First-principles data

## the reaction Al(acac)(CH3)* → Al(CH3)* + acac* on Ru(10-11), acac: acetylacetonate
r²SCAN+rVV10//rev-vdW-DF2 results
remark: the same calculation in rev-vdW-DF2 missed its lab check; the barrier may be too low, as DFT didn't follow the whole path
forward barrier Ea,fwd, referenced to the adsorbed reactant: 1.17 eV